crystal & space group & system & theory & remark & formation energy [eV] \\
\hline
Hf$_3$Sn$_2$Se$_5$Te$_5$ & P1 & neutral selenium vacancy (site 2 of 5), 30-atom supercell, elemental reference states & HSE06+D3(BJ) & doubtful: it includes the strain energy of another functional's geometry & 1.13 \\
CdHg$_5$Te$_6$ & P3m1 & neutral mercury vacancy (site 4 of 5), 36-atom supercell, elemental reference states & OFR2 & doubtful: it includes the strain energy of another functional's geometry & 1.71 \\